First-principles data

* BeZn2TeSe2 (Cm): DFT-r2SCAN aggregate shear-wave velocity VS 2.525 km/s, θD from the mean sound velocity 295.6 K
* Cs2RbScF6 (Fm-3m), (110) surface, 9.9 Å film: DFT-PBEsol surface formation energy 0.28 J m⁻²
* AlNbC2(11-20) surface (R-3m), 9.3 Å film: DFT-r2SCAN surface formation energy 2.81 J m⁻²
* PdNi4Cu4(001) surface (I4/mmm), 3.5 Å film: optPBE-vdW (remark: doubtful: it includes the strain energy of another functional's geometry) surface formation energy 1.82 J m⁻²
* La3Au2As4(110) surface (C2/m), 7.9 Å film: DFT-HSE06 theoretical E_gap 0.00 eV
* Ga2AlTe3 (C2/m): rev-vdW-DF2 volume per atom 30.9 Å³/atom
* In3PAsSb (Pmm2), neutral Sb-on-As antisite (site 1 of 2), 24-atom cell: DFT-r2SCAN theoretical highest occupied to lowest unoccupied eigenvalue gap 0.154 eV
* wolframite-type ScTaO4 (P2/c), Pb substituting for Sc, 1 in 4: DFT-PBEsol energy of substitution 7.64 eV
* RbHgF2Br(110) surface (P21/m), 7.8 Å film: HISS (remark: doubtful: it includes the strain energy of another functional's geometry) surface formation energy 0.10 J m⁻²
* LaY5Bi6 (C2/m), (010) surface, 20.0 Å film: DFT-PBEsol surface formation energy 1.06 J m⁻²
* Au4In3Sb (Cm): TM (remark: doubtful: it includes the strain energy of another functional's geometry) E_form -0.13 eV per atom
* Cd2Zn4S3Se3 (P3m1), antimony-for-sulfur substitution (SbS) (site 1 of 3), 1 in 12: r2SCAN+rVV10 energy of substitution 2.75 eV
* molybdenum nitride trichloride (MoNCl3) (P-1), neutral missing chlorine atom (VCl) (site 4 of 6), 40-atom cell: DFT-HSE06 (remark: doubtful: the result may have an error that comes from the set-up or the analysis) largest local spin magnetic moment μ_spin 0.381 μB
* rock salt scandium monoselenide(110) surface (Fm-3m), 9.5 Å film: r2SCAN+D3(BJ) D(E) averaged from about 0.2 eV below to about 0.2 eV above EF 0.730 states/eV per atom
* CaMgRuH6 (F-43m), Fe substituting for Ru, 1 in 4: DFT-HSE06 unit-cell parameter a 6.841 angstrom, average distance from the impurity site to the 6 nearest atoms 1.590 angstrom, per-atom volume change ΔV/V0 -2.240 %
* TiMo3 (Fm-3m), tantalum-for-titanium substitution (TaTi), 1 in 8: DFT (LDA) D(E) averaged from about 0.4 eV below to about 0.4 eV above EF 0.769 states/eV per atom